Formula  Case  Theory  Remark  Mean energy of the Hf d level in the conduction band (above the valence band edge) [eV]  Bottom of the Hf d level in the conduction band (above the valence band edge) [eV]  Top of the Hf d level in the conduction band (above the valence band edge) [eV]  Filling of the Hf d level in the conduction band [%]  Share on Hf of the Hf d level in the conduction band [%]
MgZnO2 (Pmc21) with Hf on 12.5% of the Mg sites (2.6×10²¹ cm⁻³)  ordered alloy, periodic array of neutral dopants, at the undoped r2SCAN lattice, site symmetry m, no spin-orbit coupling  r2SCAN  not checked against measurements; the host is distorted throughout the cell  6.44  5.23  9.48  0.0  41